Calculated properties

| formula | space group | case | theory | computed E$_{gap}$ [eV] | lab value |
|---|---|---|---|---|---|
| cobalt digermanide | P4$_{2}$/mnm | +3% biaxial strain parallel to (001) | HSE06 | 0.0 | unstrained CoGe2 (phase not stated): band gap 0 eV (metallic, no gap) |
| BeCdSnO$_{4}$ | I-4 | - | LDA (VWN) | 1.5 | - |